Simulation summary

DFT (PBEsol) predicts that monoclinic manganese zinc chloride (MnZnCl₂) [C2/m] (remark: doubtful) has a lattice constant c of 9.270 Å.
SG4 predicts that TaNbPt2Au8 [C2/m] has a volume of 16.6 Å³ per atom.
PET-OMat-S (machine-learned potential) gives tetragonal nickel gold silicide (NiAu₂Si) [I4̄m2] (remark: without LO-TO splitting) a highest zone-center phonon of 168 cm⁻¹.
DFT (r2SCAN) predicts that orthorhombic manganese iron germanide (Mn₂FeGe₃) [Cmmm] has a density of states within about 0.4 eV of the Fermi level of 0.428 states/eV per atom, a spin polarisation near the Fermi level of -4.83 % and a largest spin moment on one atom of 2.512 μB.
EAM (force field) gives tetragonal Ni-Au-Ag compound Ni₂AuAg₃ [P4/mmm] a volume of 15.3 Å³ per atom.
DFT (r2SCAN) gives tetragonal W-Ag-Ni compound WAg₂Ni [P4/mmm] a lowest optical phonon at the zone centre (negative if imaginary) of 51.70 cm⁻¹.
DFT (LDA) predicts that monoclinic zirconium titanium zinc nitride (ZrTiZnN) [P2/m] (remark: doubtful: it includes the strain energy of another functional's geometry) has an energy of mixing from Ti2ZnN and Zr2ZnN in the R-3m structure of 61.35 meV/atom.
DFT (r2SCAN) gives monoclinic titanium tantalum germanide (Ti₂TaGe₃) [P2/m] a density of states within about 0.2 eV of the Fermi level of 0.662 states/eV per atom, a Drude plasma energy (mean over directions) of 5.456 eV and a resistivity times mean free path, ρλ (mean over directions) of 9.028 10⁻¹⁶ Ω m².
SevenNet-l3i5+D3(BJ) (machine-learned potential) gives orthorhombic Zn₃Se₂Te [Imm2] ((001) biaxial strain, ε = -3%) an energy relative to the unstrained cell of 7.339 meV/atom and a mean in-plane stress, positive in tension of -1.678 GPa.
PET-OMat-S (machine-learned potential) gives thortveitite (Sc2Si2O7) [C2/m] (+3% biaxial strain in the (100) plane) an energy relative to the unstrained cell of 15.90 meV/atom and a mean in-plane stress, positive in tension of 7.168 GPa.
DFT (r2SCAN) gives SrZn3Ga [I4mm] a volume of 20.1 Å³ per atom.
DFT (LDA) predicts that rhombohedral ordered Mg₀.₂Zn₀.₈Se [R3m] (remark: doubtful: it includes the strain energy of another functional's geometry) has a formation energy of -0.70 eV per atom.